Task: estimate the r2SCAN meta-GGA result for a neutral Ga interstitial in InGaNAs (space group Pmm2) (32-atom cell).
Answer: largest host-atom relaxation distance 1.597 Å

Q: What does r2SCAN meta-GGA give for the neutral O interstitial in TaRh intermetallic (space group P4/nmm) (32-atom cell)?
A: The largest host-atom relaxation distance is 0.171 Å.

Q: What does r2SCAN meta-GGA give for the neutral O interstitial in SbTeY2 (space group R-3m) (28-atom cell)?
A: The largest host-atom relaxation distance is 0.443 Å.

Q: What does r2SCAN meta-GGA give for a neutral O vacancy in SrBi2O6 (space group P63/mcm) (36-atom cell)?
A: The largest host-atom relaxation distance is 0.509 Å.

Q: What does r2SCAN meta-GGA give for the neutral C interstitial in La2ZnSi (lanthanum zinc silicide) (space group P2_1/m) (32-atom cell)?
A: The largest host-atom relaxation distance is 0.610 Å.

Q: What does r2SCAN meta-GGA give for the neutral O self-interstitial in Ni5O8 (nickel oxide) (space group R-3m) (26-atom cell)?
A: The largest host-atom relaxation distance is 0.189 Å.

Task: estimate the GGA-PBEsol result for a neutral F interstitial in K2Li3Br5 (space group C2/m) (30-atom cell).
Answer: largest host-atom relaxation distance 1.630 Å

Q: What does r2SCAN+D3(BJ) give for the neutral Li interstitial in aluminum chloride (space group R-3) (32-atom cell)?
A: The largest host-atom relaxation distance is 0.056 Å.